Computed values

## bare monoclinic-phase HfO2 (-111) substrate, reacted acetylacetone (enol) (split into C5H7O2 (on Hf) and H (on O)), coverage = 0.76/nm2
r2SCAN on r2SCAN+rVV10 geometries results
remark: other products may be lower
adsorbate-induced vacuum level shift relative to the adsorbate-free surface: -0.79 eV

## gas-phase reaction Mo(NEt2)5 → Mo(NEt2)4 + NEt2
a collision-limit estimate on PBE0-D3(BJ) results
remark: not checked against measurements
upper bound on log10(k∞/s⁻¹) at 200 °C: 12.7

## NiAl (space group Pm-3m, no. 221), Zn_Al
PBEsol on r2SCAN geometries results
remark: not checked against measurements
dissolution energy of Zn with elemental bulk Zn and Al as reference states: 0.79 eV

## bare Ru(0001) versus methylated amorphous SiO2 (a model of SiOCH), with 2.8 Si-CH3 and 1.4 OH per nm², initial uptake of (2,4-dimethylpentadienyl)(ethylcyclopentadienyl)ruthenium after the inhibitor butylphosphonic acid (100 Pa; a layer with a one-molecule gap in each cell wherever it stays, which leaves SiOCH with none), precursor at 10 Pa
transition-state theory on optB88-vdW//r2SCAN+rVV10 (no better than guessing on published processes) results
remark: r2SCAN+rVV10 missed its lab check on sticking probabilities; first steps on ideal surfaces, not a film's selectivity; one patch of a glass that a learned potential made; the limits are for a further step that takes 1 s or no time; the slab may have a lower form; this approach missed its lab check on selectivity; uptake on Ru(0001) is rough; uptake on SiOCH may be too low
lower limit of log10 of the uptake-rate ratio Ru(0001)/SiOCH at 150 °C: -24.7
upper limit of log10(R_Ru(0001)/R_SiOCH) for uptake at 150 °C: -23.2

## Sb-doped zinc-blende GaN (4.17% of cations replaced), cell and ions relaxed to zero stress, single Ga46Sb2N48 SQS cell
HSE06 on r2SCAN+rVV10 geometries results
remark: not checked against measurements
relative energy with respect to the wurtzite phase: 26.1 meV per formula unit

## isolated neutral Na–Cd atom pair, positive sign corresponds to δ+ on Cd, lowest electronic state obtained
scalar-relativistic r2SCAN results
dipole moment with the atoms 1.1 Å apart: -2.96 D
dipole moment with the atoms 1.2 Å apart: -3.22 D
dipole moment with the atoms 1.3 Å apart: -3.32 D
dipole moment with the atoms 1.4 Å apart: -3.41 D
dipole moment with the atoms 1.5 Å apart: -3.50 D
dipole moment with the atoms 1.6 Å apart: 0.42 D

## the gas-phase dissociative electron attachment e⁻ + CoCl2(SMe2) → CoCl2⁻ + Me2S
ωB97M-V//ωB97X-D3(BJ) results
remark: not checked against measurements
0 K thermochemical limit for the reaction: -1.56 eV

## one added water molecule (whole or as two hydroxyls) in amorphous In-Zn oxide (In:Zn = 5:1), at a site beside a void where it rests at charge 0 as two hydroxyls, with O bonded to In at 2.25 Å, In at 2.33 Å, In at 2.36 Å, and O bonded to In at 2.18 Å, In at 2.28 Å, In at 2.35 Å
HSE06 (relaxed in HSE06) results
remark: a learned potential made the glass; not checked against measurements, and a related check on crystals missed; one site in one model
E(2 OH) − E(intact molecule): -1.19 eV

## Ge-I, H_i, lowest-energy structure on the migration pathway
hybrid DFT (HSE06) results
remark: the same calculation in r2SCAN missed its lab check
minimum eigenvalue of the elastic dipole tensor P(q = +1), electron chemical potential at the VBM (positive for a defect that expands the host): 4.2 eV
intermediate principal double-force moment of the defect (elastic dipole, positive = expansive), charge +1, Fermi level at the top of the valence band: 4.2 eV
highest principal component of the elastic dipole tensor, P_max (charge state +1, Fermi level at the valence band maximum, positive for expansion of the host): 8.4 eV

## isolated neutral N–Ag atom pair, lowest-energy electronic solution found, classical scattering integral over the repulsive part of the pair potential, energy as E_CM
scalar-relativistic ωB97M-V results
remark: not checked against measurements
momentum transfer cross-section σ_mt at a collision energy of 100 eV: 2.60 Å²
momentum transfer cross-section σ_mt at a collision energy of 300 eV: 1.55 Å²
momentum transfer cross-section σ_mt at a collision energy of 1000 eV: 0.785 Å²
momentum transfer cross-section σ_mt at a collision energy of 3000 eV: 0.351 Å²

## polar orthorhombic (Pca21) HfO2 with La on 3.12% of the cation sites and Nb on 3.12% of the cation sites, stress-free, one quasi-random Hf30LaNbO64 cell, uniform polarization reversal through the tetragonal structure
DFT (r2SCAN) results
remark: the same calculation in r2SCAN+rVV10 missed its lab check; real films switch at far lower fields
intrinsic coercive field for forward switching, from the steepest slope of the energy path: 18.6 MV/cm
E_c,int from the path's maximum slope, backward direction: 14.7 MV/cm

## wurtzite ZnO (space group P6_3mc, no. 186), nearest-neighbor F_O–V_Zn pair, charge -1, atom: F with 3 Zn at 2.04 to 2.05 Å, part of the defect
r2SCAN ΔSCF results
remark: such values missed their lab check, which had only other elements
F 1s core-level binding energy shift relative to substitutional F on the O site in charge state +1: -1.04 eV
initial-state contribution to the F 1s core-level shift relative to substitutional F on the O site in charge state +1: -1.29 eV
core-hole screening contribution to the F 1s binding-energy shift with respect to substitutional F_O with charge +1: 0.25 eV